DFT results

C10H4P2S2 (space group P2_1/c, #14) was studied in r2SCAN+D3(BJ), where its density ρ equals 1.978 g/cm3, its average nearest-neighbor distance equals 1.343 Å, its cell length a equals 3.022 Å, its cell length b equals 9.353 Å, its lattice constant c equals 14.91 Å and its β (conventional cell) equals 94.69 deg.

Au2WS4 (space group I-42m, #121) was studied in rev-vdW-DF2, where its density ρ equals 7.151 g/cm3, its average nearest-neighbor distance equals 2.336 Å, its cell length a equals 5.750 Å and its average distance from the Au site to its 4 nearest neighbors equals 2.493 Å.

Within r²SCAN, TiCuSiP (space group P4/nmm, #129) is found to have a density ρ of 5.186 g/cm3, an average nearest-neighbor distance of 2.462 Å, a cell length a of 3.469 Å, a lattice constant c of 9.070 Å and an average distance from the Ti site to its 12 nearest neighbors of 2.772 Å.

Within r²SCAN, BaSb5O8 (space group P4/m, #83) is found to have a density ρ of 6.108 g/cm3, an average nearest-neighbor distance of 2.139 Å, a cell length a of 7.405 Å, a lattice constant c of 4.333 Å and a mean distance between the Sb site and its first-shell neighbors of 2.348 Å.